Computed values

[DFT-PBEsol] Ba₂MgTeO₆ [Fm3̄m]: density = 6.524 g/cm³, lattice constant a = 8.103 Å
[r2SCAN+D3(BJ)] InSbTe₂Se [P2₁/m]: density = 5.573 g/cm³, mean distance to the nearest neighbour = 2.686 Å, lattice constant a = 6.528 Å, lattice constant b = 6.127 Å, lattice constant c = 8.610 Å, β of the conventional cell = 99.00 °
[DFT (r2SCAN)] Nb₃MoC₂N₂ [Pmm2]: density = 8.107 g/cm³, mean distance to the nearest neighbour = 2.154 Å, lattice constant a = 3.147 Å, lattice constant b = 4.386 Å, lattice constant c = 6.331 Å, mean distance from the Mo site to its 6 nearest neighbours = 2.242 Å
[DFT (r2SCAN)] Ba₂SrTl₂AsP₃ [Cm]: density = 5.911 g/cm³, mean distance to the nearest neighbour = 2.806 Å, lattice constant a = 16.79 Å, lattice constant b = 4.525 Å, lattice constant c = 7.240 Å, β of the conventional cell = 106.5 °
[DFT (r2SCAN)] barium (Ba) [Im3̄m], (001) biaxial strain, ε = +3%: density = 3.386 g/cm³, mean distance to the nearest neighbour = 4.442 Å, shortest distance from Ba to its first shell of neighbours = 4.442 Å, longest distance from Ba to its first shell of neighbours = 4.442 Å, strain normal to the (001) plane = -2.529 % [lab value: unstrained Ba (Im-3m): density 3.61 g/cm³ (293 K)]
[DFT-PBEsol] Ba₂YAu₅S₆ [C2/m]: density = 8.233 g/cm³, mean distance to the nearest neighbour = 2.556 Å, lattice constant a = 13.95 Å, lattice constant b = 4.182 Å, lattice constant c = 10.68 Å, β of the conventional cell = 93.77 °
[DFT (r2SCAN)] CsKSe₆At₂ [R3]: density = 3.632 g/cm³, mean distance to the nearest neighbour = 2.797 Å, lattice constant a = 7.247 Å, lattice constant c = 32.14 Å, mean distance from the Cs site to its 6 nearest neighbours = 3.730 Å
[DFT-PBEsol] Ba₃La [I4/mmm]: density = 4.742 g/cm³, mean distance to the nearest neighbour = 4.086 Å, lattice constant a = 5.778 Å, lattice constant c = 11.56 Å, mean distance from the La site to its 12 nearest neighbours = 4.086 Å
[DFT (r2SCAN)] PdAl2 [Fm-3m], +1.2% biaxial strain in the (001) plane: density = 5.126 g/cm³, mean distance to the nearest neighbour = 2.565 Å, shortest distance from Pd to its first shell of neighbours = 2.565 Å, longest distance from Pd to its first shell of neighbours = 2.565 Å, strain normal to the (001) plane = -1.319 %
[DFT-PBEsol] HgAu₂ZnGa [P3m1]: density = 12.78 g/cm³, mean distance to the nearest neighbour = 2.595 Å, lattice constant a = 4.444 Å, lattice constant c = 5.542 Å, mean distance from the Hg site to its 6 nearest neighbours = 2.826 Å
[hybrid DFT (HSE06)] NaBaLaI6 [P3]: density = 5.052 g/cm³, mean distance to the nearest neighbour = 3.373 Å, lattice constant a = 8.888 Å, lattice constant c = 5.096 Å, mean distance from the I site to its first shell of neighbours = 3.724 Å
[DFT (r2SCAN)] discandium carbide (Sc₂C) [I4₁/amd]: density = 3.242 g/cm³, mean distance to the nearest neighbour = 2.264 Å, lattice constant a = 4.641 Å, lattice constant c = 9.697 Å, mean distance from the C site to its 6 nearest neighbours = 2.305 Å